## orthorhombic V4Ge2N in Pbam
DFT-r2SCAN results
E_form: -0.66 eV atom⁻¹

## monoclinic RbTl2WCl8 in P2/m
r2SCAN+U+rVV10 results
E_form: -1.22 eV atom⁻¹